Calculated properties

- 4H-SiC, (O_C–Ge_Si) defect complex, 4H polytype, charge +1, spin 1/2, on the hexagonal site of C and the quasi-cubic site of Si, about Cs symmetry, nucleus: C with 4 Si at 1.87 to 1.89 Å, 4.64 Å from the atom with the most spin: DD-PBE0 on HSE06 geometries isotropic ¹³C hyperfine coupling a 17.6 MHz, axial ¹³C hyperfine coupling b (A∥ = a + 2b) 1.69 MHz, net spin on the atom (in its Voronoi cell) 0.018 electrons
- C [Fd-3m], Se on C's site, charge -1, spin 1/2, about Cs symmetry, nucleus: C with 3 C at 1.51 to 1.52 Å and 1 Se at 1.87 Å, 1.87 Å from the atom with the most spin, the lower in isotropic coupling's size of 2 such: r2SCAN on HSE06 geometries (remark: this charge is never the stable one; probably depends on the cell's size; in a test radical the isotropic part was over 25% off the all-electron value) isotropic ¹³C hyperfine coupling a 125 MHz, axial ¹³C hyperfine coupling b (A∥ = a + 2b) 6.85 MHz